We ran r2SCAN on Sc₄Ir₇Si₆ (Im3̄m) (element: Sc) and found that its principal component of the electric field gradient at the scandium nucleus is 7.39 10²¹ V/m², its field-gradient asymmetry (Vxx − Vyy)/Vzz at the Sc nucleus is 0.00, its ⁴⁵Sc quadrupolar coupling constant CQ is 39.30 MHz and its highest Sc-45 NQR transition frequency is 8.42 MHz.